Computed values

Task: estimate the GGA-PBEsol result for the Ag<sub>Rh</sub> defect (4-fold site) in La<sub>2</sub>Rh<sub>3</sub>CuAl<sub>4</sub> [No. 115] (1 in 12).
Answer: density of states N(E) averaged over approximately E<sub>F</sub> ± 0.4 eV 0.733 states/eV per atom

Q: What does HISS give for a (0 1 0)-oriented GaAlS<sub>2</sub>Se surface [No. 8] (5.6 Å film) (remark: doubtful: it includes the strain energy of another functional's geometry)?
A: The specific surface energy is 0.51 J/m2.

Task: estimate the r2SCAN meta-GGA result for a (0 1 0)-oriented SrZn<sub>2</sub>Al<sub>5</sub> surface [No. 71] (11.0 Å film).
Answer: computed VBM–CBM gap 0.00 eV

Q: What does PET-OMAD-S (machine-learned potential) give for Mg<sub>3</sub>Y<sub>3</sub>Pt<sub>2</sub>Al [No. 189]?
A: The enthalpy of formation is -0.68 eV/atom.